{"compound": "Y2Sc2InN5", "space_group": "I4mm", "system": "ε_biax = +1% in the (001) plane", "method": "PBEsol", "ΔE vs. the undeformed cell [meV atom⁻¹]": 2.645, "mean in-plane normal stress in the tension-positive convention [GPa]": 3.305}
{"compound": "β′-MoO3", "space_group": "P21/c", "system": "+0.5% biaxial strain in the (001) plane", "method": "PBEsol", "ΔE vs. the undeformed cell [meV atom⁻¹]": 0.170, "mean in-plane normal stress in the tension-positive convention [GPa]": 0.365}
{"compound": "Y10Ge3Si3", "space_group": "P-62m", "system": "-1.5% uniaxial strain along [0001]", "method": "PBE", "ΔE vs. the undeformed cell [meV atom⁻¹]": 2.016, "uniaxial stress (tension positive) [GPa]": -1.696}
{"compound": "4H-Ge", "space_group": "P63/mmc", "system": "ε_biax = +2% in the (0001) plane", "method": "PBEsol", "remark": "doubtful", "ΔE vs. the undeformed cell [meV atom⁻¹]": 8.493}
{"compound": "MgGa2S2Se2", "space_group": "C2", "system": "ε_biax = +0.75% in the (001) plane", "method": "CHGNet 0.3.0 (machine-learned potential)", "ΔE vs. the undeformed cell [meV atom⁻¹]": 0.381, "mean in-plane normal stress in the tension-positive convention [GPa]": 0.331}
{"compound": "ordered Sc0.4In0.2Al0.4N", "space_group": "R-3m", "system": "ε_biax = -2.4% in the (11-20) plane", "method": "PET-MAD-S 1.6 (machine-learned potential)", "ΔE vs. the undeformed cell [meV atom⁻¹]": 19.35, "mean in-plane normal stress in the tension-positive convention [GPa]": -13.06}
{"compound": "ordered In0.5Ga0.5S0.25Se0.75", "space_group": "P3m1", "system": "ε_biax = -0.5% in the (0001) plane", "method": "PET-OMat-S+D3(BJ) (machine-learned potential)", "ΔE vs. the undeformed cell [meV atom⁻¹]": 0.383, "mean in-plane normal stress in the tension-positive convention [GPa]": -0.482}
{"compound": "Ga3P2As", "space_group": "P3m1", "system": "+1.5% shear strain between [11-20] and [0001]", "method": "GFN1-xTB (tight binding)", "ΔE vs. the undeformed cell [meV atom⁻¹]": 0.507, "shearing stress [GPa]": 0.473}
{"compound": "ordered Ba0.5Ca0.5Al3.5Ga0.5", "space_group": "P2", "system": "ε_biax = -2% in the (010) plane", "method": "SevenNet-l3i5 (machine-learned potential)", "ΔE vs. the undeformed cell [meV atom⁻¹]": 3.970, "mean in-plane normal stress in the tension-positive convention [GPa]": -1.409}
{"compound": "TiSnS4", "space_group": "Imma", "system": "+0.5% uniaxial strain along [010]", "method": "PBE", "ΔE vs. the undeformed cell [meV atom⁻¹]": 0.070, "uniaxial stress (tension positive) [GPa]": 0.278}
{"compound": "Ni2GaSb", "space_group": "Pmn21", "system": "ε_biax = +2.4% in the (001) plane", "method": "PET-MAD-S 1.6 (machine-learned potential)", "ΔE vs. the undeformed cell [meV atom⁻¹]": 4.941, "mean in-plane normal stress in the tension-positive convention [GPa]": 1.927}
{"compound": "ordered GeS0.5Se0.5", "system": "sheet, uniaxially strained in-plane by +2%, normal to a shortest lattice vector, remaining dimensions unchanged", "method": "LDA", "ΔE vs. the undeformed cell [meV atom⁻¹]": 1.264, "uniaxial stress (tension positive) [N/m]": 0.625}
{"compound": "Ca2SiCO6", "space_group": "R32", "system": "+2.4% biaxial strain in the (0001) plane, other dimensions held", "method": "PBE", "ΔE vs. the undeformed cell [meV atom⁻¹]": 8.213, "mean in-plane normal stress in the tension-positive convention [GPa]": 4.194}
{"compound": "BaSr2Ti3O9", "space_group": "P-3m1", "system": "+1.5% biaxial strain in the (0001) plane", "method": "r2SCAN", "ΔE vs. the undeformed cell [meV atom⁻¹]": 6.251, "mean in-plane normal stress in the tension-positive convention [GPa]": 5.659}
{"compound": "CdZn6O7", "space_group": "Imm2", "system": "ε_biax = +2.4% in the (010) plane", "method": "PBEsol", "ΔE vs. the undeformed cell [meV atom⁻¹]": 8.324, "mean in-plane normal stress in the tension-positive convention [GPa]": 4.679}
{"compound": "ScGa2AlO6", "space_group": "Cm", "system": "ε_biax = +1.5% in the (100) plane", "method": "PBE", "ΔE vs. the undeformed cell [meV atom⁻¹]": 1.810, "mean in-plane normal stress in the tension-positive convention [GPa]": 1.388}